DFT results

wurtzite GaN (P63mc), vacancy of Ga next to interstitial H, charge 0, spin 1, about Cs symmetry, nucleus: Ga with 4 N at 1.93 to 1.94 Å, 1.94 Å from the atom with the most spin, mean of 2 alike by DD-PBE0 on HSE06 geometries -> quadrupole coupling eQVzz/h of ⁶⁹Ga 9.51 MHz, net spin on the atom (in its Voronoi cell) -0.001 electrons
InGaZnO4 (P2/m), Ga on Zn's site next to Zn on Ga's site, Ga and Zn ordered in rows, charge +1, spin 1/2, about C1 symmetry, nucleus: Ga with 4 O at 1.86 to 1.90 Å, part of the defect, 4.17 Å from the atom with the most spin by HSE06 hybrid DFT -> quadrupole coupling eQVzz/h of ⁶⁹Ga 11.5 MHz, field-gradient asymmetry η 0.45, net spin on the atom (in its Voronoi cell) 0.000 electrons
β-Ga2O3, vacancy on the gallium sublattice, charge +1, spin 1, on the Ga site with 4 O at a mean 1.84 Å, about C1 symmetry, nucleus: Ga with 6 O at 1.91 to 2.08 Å, 1.99 Å from the atom with the most spin by DD-PBE0 on HSE06 geometries (remark: a lower, rearranged state exists; the state is in doubt) -> quadrupole coupling eQVzz/h of ⁶⁹Ga 11.9 MHz, net spin on the atom (in its Voronoi cell) -0.006 electrons